Formula  System  Functional  Remark  Result
an isolated pair of neutral Li and Au atoms  lowest electronic state found, relative to the separate atoms  scalar-relativistic PBE0  not checked against measurements  energy relative to the separated atoms at R = 0.4 Å 745.8 eV; energy relative to the separated atoms at R = 0.45 Å 534.9 eV; energy relative to the separated atoms at R = 0.5 Å 391.6 eV; energy relative to the separated atoms at R = 0.6 Å 221.7 eV; energy relative to the separated atoms at R = 0.7 Å 132.4 eV; energy relative to the separated atoms at R = 0.8 Å 81.56 eV
isolated neutral La–Os atom pair  lowest potential curve found, separated-atom asymptote set to zero  scalar-relativistic r²SCAN  not checked against measurements; r2SCAN's free La atom has a configuration that isn't the lowest in CCSD(T); lacks spin-orbit coupling, which matters here  energy relative to the separated atoms at R = 1.8 Å -1.658 eV; energy relative to the separated atoms at R = 2 Å -4.937 eV
an isolated pair of neutral V and Ni atoms  lowest electronic state found, relative to the separate atoms  scalar-relativistic PBE0  not checked against measurements  energy relative to the separated atoms at R = 1.1 Å 35.40 eV; energy relative to the separated atoms at R = 1.2 Å 20.10 eV; energy relative to the separated atoms at R = 1.3 Å 11.19 eV; energy relative to the separated atoms at R = 1.4 Å 6.101 eV; energy relative to the separated atoms at R = 1.5 Å 3.069 eV; energy relative to the separated atoms at R = 1.6 Å 1.243 eV
isolated neutral O–Si atom pair  lowest potential curve found, separated-atom asymptote set to zero  scalar-relativistic ωB97M-V  not checked against measurements  energy relative to the separated atoms at R = 0.35 Å 787.1 eV; energy relative to the separated atoms at R = 0.4 Å 554.3 eV; energy relative to the separated atoms at R = 0.45 Å 401.2 eV; energy relative to the separated atoms at R = 0.5 Å 298.3 eV; energy relative to the separated atoms at R = 0.6 Å 177.7 eV; energy relative to the separated atoms at R = 0.7 Å 113.9 eV